Computed values

copper (Fm-3m, #225), pair of substitutional Zr and F atoms on the Cu sublattice, 108-site supercell, 4.24 Å apart, on lattice sites 3.57 Å apart, sharing no host neighbours by RPBE on rescaled r²SCAN geometries (remark: the same calculation in r2SCAN missed its lab check on indium's pairs in Cu and Ag; the interaction reaches far, so further shells and periodic images may matter) -> binding energy (positive for attraction) -0.080 eV
ruthenium (No. 194), Cl-F pair (Cl off-centre on a vacant Ru site and F off-centre on a vacant Ru site), 96 sites, Cl–F distance 2.94 Å, site-to-site distance 3.79 Å, zero shared host neighbours, Cl 3-fold and F 3-fold coordinated by Ru by r²SCAN (remark: this method missed its lab check on indium's pairs in Cu and Ag; may include binding to the vacancies beside the guests) -> binding energy (positive for attraction) 0.257 eV
rhodium (Fm-3m, #225), pair of nitrogen interstitials, 108-site supercell, 2.88 Å apart, sharing 2 host neighbours, each N beside 6 Rh by r²SCAN (remark: not checked against measurements) -> binding energy (positive for attraction) -0.207 eV
copper dialuminide (I4/mcm, #140), pair of Mn atoms, each substituting for Cu,, θ phase structure, 96-site supercell, 4.31 Å apart, on lattice sites 4.24 Å apart, sharing 2 host neighbours, antiparallel moments by r²SCAN (remark: not checked against measurements; the functionals find different magnetic states) -> binding energy (positive for attraction) -0.048 eV
one F atom on a free-standing trigonal-prismatic (1H) WSe2 monolayer with one missing Se in each face at the closest possible spacing by HSE06-D3(BJ) on r²SCAN+rVV10 geometries (remark: barely checked against measurements) -> E(host) + E(free atom) − E(host + atom) at the lowest-energy site 3.81 eV, deepest-site energy with respect to half a F2 molecule -3.05 eV, change in adsorption energy from the pristine sheet to the deepest site, negative if more strongly bound -2.55 eV
molybdenum (Im-3m, #229), pair of oxygen interstitials, 108-site supercell, 2.30 Å apart, sharing 2 host neighbours, each O beside 4 Mo by RPBE on rescaled r²SCAN geometries (remark: not checked against measurements; the interaction reaches far, so further shells and periodic images may matter) -> binding energy (positive for attraction) 0.938 eV
iridium (No. 225), Cl-O pair (Cl off-centre on a vacant Ir site and O off-centre on a vacant Ir site), 108 sites, Cl–O distance 2.48 Å, site-to-site distance 2.72 Å, zero shared host neighbours, Cl 3-fold and O 3-fold coordinated by Ir by PBEsol on rescaled r²SCAN geometries (remark: the same calculation in r2SCAN missed its lab check on indium's pairs in Cu and Ag; may include binding to the vacancies beside the guests; the interaction reaches far, so further shells and periodic images may matter) -> binding energy (positive for attraction) 1.348 eV
Cr adatom on freestanding pristine 1H-WSe2 monolayer, biaxially stretched by 6% by HSE06+rVV10 on r²SCAN+rVV10 geometries (remark: the same calculation in r2SCAN+rVV10 missed its lab check) -> depth of the deepest binding site below the free-atom energy (positive if bound) 1.41 eV